DFT results

compound  space group  case  method  remark  result
monoclinic ZnC4N2H4I2  P2_1/m  -  r2SCAN + spin-orbit coupling  -  undoped carriers of each sign (900 K) 1.4e+16 per cm³
CaCu2F8  I422  holes  r2SCAN + spin-orbit coupling  The undoped crystal's own electrons and holes change the coefficient by 10 μV/K or more up to 10¹⁸ per cm³ at 900 K, and the second set's often at heavier doping and lower temperature too. Those values hang on the gap, and on giving electrons and holes the same relaxation time. r2SCAN usually makes a gap too narrow. HSE06 gives these bands a gap of 3.84 eV; The holes are so heavy that they may hop rather than move in bands, which the calculation assumes  Seebeck coefficient at 300 K (doping 1e+18 per cm³) 801 μV/K; Seebeck coefficient at 300 K (doping 1e+19 per cm³) 603 μV/K; Seebeck coefficient at 300 K (doping 1e+20 per cm³) 405 μV/K; Seebeck coefficient at 300 K (doping 1e+21 per cm³) 209 μV/K
Li3FeF6  Pna21  at 300 K  r2SCAN+U  -  cubic forces at classical thermal displacements percent of harmonic 21; four phonon percent of heat carrying phonons scattering 14; tunnelling percent of conductivity 45
tetragonal BaCaMn2O5  P4/mmm  at 600 K  r2SCAN+U  -  lattice thermal conductivity (a) 5.1 W/(m K); lattice thermal conductivity (b) 5.1 W/(m K); lattice thermal conductivity (c) 2.6 W/(m K)